Calculated properties

magnesium oxide (MgO), Li_{Mg} center, charge +1, spin 1, about Cs symmetry, nucleus: Mg with 6 O at 2.01 to 2.23 Å, 2.23 Å from the atom with the most spin, mean of 2 alike by DFT-HSE06 (remark: HSE06, which gave the structure, may spread the hole too far; the isotropic part lacks core polarization) -> principal ²⁵Mg hyperfine value (smallest in size) 2.43 MHz, principal ²⁵Mg hyperfine value (middle in size) 3.32 MHz, principal ²⁵Mg hyperfine value (largest in size) 3.33 MHz